Calculated properties

Q: What does PBEsol on HSE06 geometries give for a Ge dangling bond (backed by three O) (charge -1; 3.4 Å into the amorphous GeO2 from the interface; nearest its centre are Ge at 0.0 Å, O at 1.9 Å and O at 1.9 Å) in a stack of GeO₂/Ge(001) stack (remark: atoms' shifts narrowly missed their lab check; one small model of the interface)?
A: The initial-state Ge 2p binding-energy shift caused by the defect (one atom 0.0 Å from the defect's centre) is -1.97 eV, the initial-state O 1s binding-energy shift caused by the defect (mean over 2 atoms 1.9 Å from the defect's centre, the lower in value of 2 sorts there) is -1.36 eV, the initial-state O 1s binding-energy shift caused by the defect (one atom 1.9 Å from the defect's centre, the higher in value of 2 sorts there) is -1.21 eV, the initial-state Ge 2p binding-energy shift caused by the defect (one atom 3.0 Å from the defect's centre) is -0.81 eV, the initial-state Ge 2p binding-energy shift caused by the defect (one atom 3.1 Å from the defect's centre) is -0.85 eV and the initial-state Ge 2p binding-energy shift caused by the defect (one atom 3.2 Å from the defect's centre) is -0.73 eV.